α-cristobalite SiO$_2$(101) with single silanols (one OH per surface Si) at 4.9 per nm², reaction O-HfI3* + H → O-HfI2* + HI (ligand's removal by a hydrogen atom; following O-H* + HfI4 → O-HfI3* + HI; the grafted Hf is bonded to one O and one OH of the surface), in-plane supercell area 1.63 nm² | r²SCAN+rVV10 (remark: not checked against measurements; no saddle was found) | activation barrier (from the start of the path) 0.00 eV | overall barrier (largest rise from any state to a later one, desorption included) 0.80 eV
H/Si(001)-(2×1) with ε∥ = +1.5%, reaction SiH4(g) + H* → SiH3* + H2(g) (exchange with a surface group; the molecule's Si atom gives one of its own H atoms to the leaving group, and takes the surface's) at a surface Si atom, in-plane supercell area 2.44 nm² | ωB97M-V//r²SCAN+rVV10 (remark: not checked against measurements) | activation barrier (from the adsorbed state) 2.58 eV | transition-state energy (relative to the separated reactants) 2.30 eV | reverse barrier (from the adsorbed products) 2.44 eV | overall barrier (largest rise from any state to a later one, desorption included) 2.58 eV
a-Si$_3$N$_4$ with 4.3 F/nm² and 4.3 NH/nm², reaction Ru(tmm)(CO)3 → Ru(tmm)(CO)2* + CO (Ru(tmm)(CO)3 = tricarbonyl(trimethylenemethane)ruthenium), in-plane cell area 1.16 nm² | optB88-vdW//r²SCAN+rVV10 (remark: r2SCAN+rVV10 missed its lab check on barriers; its edge-sharing tetrahedra may be unusually reactive; one patch of a glass that a learned potential made; the slab has a lower form) | activation barrier (from the adsorbed state) 1.82 eV | transition-state energy (relative to the separated reactants) 1.00 eV
H-covered Si(001)-2×1, reaction SiHCl(g) + H* → SiH2Cl* (insertion in a surface bond) at a surface Ge atom next to Ge, in-plane supercell area 2.36 nm² | ωB97M-V//r²SCAN+rVV10 (remark: not checked against measurements; a lower path may exist) | activation barrier (from the adsorbed state) 0.38 eV | transition-state energy (relative to the separated reactants) -0.33 eV | reverse barrier 2.10 eV